| formula | space group | theory | volume [Å^3/atom] |
|---|---|---|---|
| GaBSi4P2 | I-4 | PET-MAD-S 1.6 (machine-learned potential) | 17.4 |
| PbMg2S3 | P3m1 | GGA-PBEsol | 25.9 |